| compound | symmetry | system | theory | remark | result | lab value |
|---|---|---|---|---|---|---|
| Cu3AsSe3 | R3c | - | r2SCAN meta-GGA | - | density 6.164 g/cm³; mean distance to the nearest neighbour 2.427 Å; lattice constant a 10.90 Å; lattice constant c 7.889 Å; mean distance from the Cu site to its 3 nearest neighbours 2.450 Å | Cu3AsSe3 (mgriite, Fd-3m): density = 4.9 g/cm³ (calculated from X-ray cell) |
| Ga2NP | No. 187 | on the lattice of Al2NP | rev-vdW-DF2 | - | mean distance to the nearest neighbour 2.087 Å; mean distance from the Ga site to its 3 nearest neighbours 2.087 Å | - |
| CoGeNiSi | No. 11 | -4.5% biaxial strain in the (001) plane, other dimensions held | DFT (PBEsol) | - | mean distance to the nearest neighbour 2.220 Å; shortest distance from Ge to its first shell of neighbours 2.271 Å; longest distance from Ge to its first shell of neighbours 2.551 Å | - |
| Ca2O6VZr | No. 123 | - | DFT (PBEsol) | doubtful | magnetic moment 0.07 μB per atom | - |
| GaSeTeTl | No. 38 | - | DFT (PBEsol) | - | formation energy -0.42 eV per atom | - |
| Mg3SeTe2 | No. 44 | +3% uniaxial strain along [100] | PBEsol+D3(BJ) | - | computed smallest direct gap 2.187 eV | - |
| BaHf2O6Sr | No. 123 | +2% uniaxial strain along [010] | r2SCAN meta-GGA | - | volume 14.4 Å³ per atom | - |
| Ca2FFeO3 | No. 129 | - | PBE+U | - | lattice constant a 3.841 Å; lattice constant c 12.35 Å | - |
| ClO3Rb | No. 160 | +0.8% uniaxial strain along [1-100] | PBE0 | - | computed band gap 7.76 eV | - |
| cubic CoSe2 | No. 205 | - | HSE03 | - | largest spin moment on one atom 1.142 μB | - |
| O4SnZr | No. 164 | +1.5% biaxial strain in the (0001) plane | PET-OMat-S+D3(BJ) (machine-learned potential) | - | volume 14.1 Å³ per atom | - |
| AgW3 | No. 10 | +3% biaxial strain in the (010) plane, other dimensions held | DFT (PBE) | - | mean distance to the nearest neighbour 2.739 Å; shortest distance from W to its first shell of neighbours 2.643 Å; longest distance from W to its first shell of neighbours 3.498 Å | - |
| Al2O6SnSr | No. 121 | at 6 GPa | r2SCAN meta-GGA | - | electron effective mass 0.39 electron masses | - |
| S5Se3Zn8 | No. 156 | +2% uniaxial strain along [1-100] | r2SCAN meta-GGA | - | volume 20.9 Å³ per atom | - |
| 15R-CSi | - | +0.5% uniaxial strain along [0001] | DFT (PBEsol) | - | electron effective mass 0.35 electron masses | unstrained CSi (15R, R3m): electron mass = 1 m_e |
| Al2InP3 | No. 36 | - | DFT (PBE) | - | volume 22.5 Å³ per atom | - |